Simulation summary

According to transition-state theory on optB88-vdW//r2SCAN+rVV10, bis(ethylcyclopentadienyl)ruthenium adsorbed on a full inhibitor layer of acetone (bound by acetone → C3H5O* + ½ H2; 3.4 per nm²), less one molecule per cell, on bare TiN(100) slab (1.78 nm² surface unit cell, gas-phase pressure of 10 Pa) (remark: not checked against measurements; with estimated vibrations) has a log10 of the equilibrium fractional coverage by the intact molecule, ignoring reactions (250 °C) of -2.5.
According to transition-state theory on optB88-vdW//r2SCAN+rVV10, MoCl5 adsorbed on a full inhibitor layer of pinacolborane (bound by HBpin → BC6H12O2* + ½ H2; 2.7 per nm²) on clean W(110) (1.48 nm² surface unit cell, gas-phase pressure of 10 Pa) (remark: not checked against measurements; each molecule is taken to wait as the bound ion; it binds more strongly between the inhibitors; the adsorbed precursor is ionized, so this holds only at about one per cell; with estimated vibrations) has a log10 of the equilibrium fractional coverage by the intact molecule, ignoring reactions (400 °C) of 0.0.
At the transition-state theory on r2SCAN+rVV10 level, HfCl4 adsorbed on a full inhibitor layer of benzoic acid (bound by PhCOOH + OH* → C7H5O2* + H2O; 3.4 per nm²), less one molecule per cell, on amorphous SiO₂ with 4.1 OH/nm² (1.45 nm² surface unit cell, gas-phase pressure of 10 Pa) (remark: not checked against measurements; one patch of a glass that a learned potential made; the slab has a lower form; with estimated vibrations) shows a log10 of the equilibrium fractional coverage by the intact molecule, ignoring reactions (250 °C) of 0.0.
According to transition-state theory on rev-vdW-DF2//r2SCAN+rVV10, tricarbonyl(trimethylenemethane)ruthenium adsorbed on a full inhibitor layer of butylphosphonic acid (bound by BuPO3H2 → PC4H10O3* + H*; 2.8 per nm²) on wurtzite-structure (B4) CoO(0001) with 5.7 bridging OH per nm², standing in for the native oxide of cobalt (1.40 nm² surface unit cell, gas-phase pressure of 10 Pa) (remark: not checked against measurements; this method nearly closes the oxide's gap; with estimated vibrations) has a log10 of the equilibrium fractional coverage by the intact molecule, ignoring reactions (250 °C) of -9.5.
At the transition-state theory on r2SCAN+rVV10 level, (cyclopentadienyl)trimethoxohafnium adsorbed on a full inhibitor layer of acetylacetone (enol) (bound by Hacac → C5H7O2* + ½ H2; 2.7 per nm²), less one molecule per cell, on clean Cu(111) (1.48 nm² surface unit cell, gas-phase pressure of 10 Pa) (remark: not checked against measurements; the inhibitors move aside, over an unknown barrier; with estimated vibrations) shows a log10 of the equilibrium fractional coverage by the intact molecule, ignoring reactions (250 °C) of -8.1.
At the transition-state theory on ωB97M-V//r2SCAN+rVV10 level, HfCl4 adsorbed on a full inhibitor layer of phenol (bound by phenol → C6H5O* + H*; 1.7 per nm²) on amorphous Si₃N₄ with surface densities of 4.3 NH₂ and 4.3 NH per nm² (1.16 nm² surface unit cell, gas-phase pressure of 10 Pa) (remark: not checked against measurements; one patch of a glass that a learned potential made; the slab has a lower form; with estimated vibrations) shows a log10 of the equilibrium fractional coverage by the intact molecule, ignoring reactions (250 °C) of 0.0.
At the transition-state theory on r2SCAN+rVV10 level, bis(ethylcyclopentadienyl)ruthenium adsorbed on a full inhibitor layer of trimethoxy(propyl)silane (bound by Si(nPr)(OMe)3 → SiC6H15O3* + ½ H2; 1.4 per nm²) on clean Co(0001) (1.47 nm² surface unit cell, gas-phase pressure of 10 Pa) (remark: not checked against measurements; the inhibitors move aside, over an unknown barrier; with estimated vibrations) shows a log10 of the equilibrium fractional coverage by the intact molecule, ignoring reactions (250 °C) of -6.3.
At the transition-state theory on optB88-vdW//r2SCAN+rVV10 level, H2 adsorbed on a-HfO₂ (6.7 OH/nm²) bearing O-MoO₂Br* from O-H* + MoO₂Br₂ → O-MoO₂Br* + HBr (1.19 nm² surface unit cell, gas-phase pressure of 10 Pa) (remark: not checked against measurements; one patch of a glass that a learned potential made) shows a log10 of the equilibrium fractional coverage by the intact molecule, ignoring reactions (250 °C) of -7.3.
According to transition-state theory on rev-vdW-DF2//r2SCAN+rVV10, H2 adsorbed on a full inhibitor layer of acetic acid (bound by AcOH → C2H3O2* + H*; 3.2 per nm²) on clean C54-TiSi₂(001) (1.57 nm² surface unit cell, gas-phase pressure of 10 Pa) (remark: r2SCAN+rVV10 missed its lab check on layers' densities and losses; the slab has a lower form) has a log10 of the equilibrium fractional coverage by the intact molecule, ignoring reactions (250 °C) of -7.6.
At the transition-state theory on HSE06-D3(BJ)//r2SCAN+rVV10 level, H2 adsorbed on amorphous MoO3 with 4.1 OH per nm² (a model of molybdenum's native oxide), carrying the product of O-H* + Ru(acac)2(CO)2 → O-Ru(acac)(CO)2* + Hacac (1.46 nm² surface unit cell, gas-phase pressure of 10 Pa) (remark: not checked against measurements; one patch of a glass that a learned potential made; the precursor's own reaction is doubtful) shows a log10 of the equilibrium fractional coverage by the intact molecule, ignoring reactions (250 °C) of -7.6.
According to transition-state theory on rev-vdW-DF2//r2SCAN+rVV10, Mo(CO)6 adsorbed on a full inhibitor layer of hexafluoroacetylacetone (enol) (bound by Hhfac → C5HO2F6* + ½ H2; 2.6 per nm²), less one molecule per cell, on clean Mo(110) (1.54 nm² surface unit cell, gas-phase pressure of 10 Pa) (remark: not checked against measurements; with estimated vibrations) has a log10 of the equilibrium fractional coverage by the intact molecule, ignoring reactions (250 °C) of -8.2.
According to transition-state theory on rev-vdW-DF2//r2SCAN+rVV10, bis(ethylcyclopentadienyl)ruthenium adsorbed on a full inhibitor layer of acetone (bound by acetone → C3H5O* + ½ H2; 4.4 per nm²) on clean Ru(0001) (1.57 nm² surface unit cell, gas-phase pressure of 10 Pa) (remark: not checked against measurements; with estimated vibrations) has a log10 of the equilibrium fractional coverage by the intact molecule, ignoring reactions (250 °C) of -8.5.